{"compound": "ordered Hf₀.₇₅Zr₀.₂₅O₂", "space_group": "Cmmm", "method": "DFT (r2SCAN)", "ΔH_f [eV atom⁻¹]": -3.82}
{"compound": "NaCu2VF7", "space_group": "C2/m", "method": "PBE+U", "ΔH_f [eV atom⁻¹]": -2.47}